* GeS2 (space group P42/nmc): rev-vdW-DF2 ΔE relative to I-42d 24.30 meV atom⁻¹
* AgAlSe2 (space group P3m1): MS2 (remark: doubtful: it includes the strain energy of another functional's geometry) ΔE relative to I-42d 61.07 meV atom⁻¹
* InCuSe2 (space group P-4m2): DFT (PBEsol) ΔE relative to I-42d 3.40 meV atom⁻¹
* ordered HgS0.5Se0.5 (space group P-4m2): DFT-LDA (remark: doubtful: it includes the strain energy of another functional's geometry) ΔE relative to I-42d 3.38 meV atom⁻¹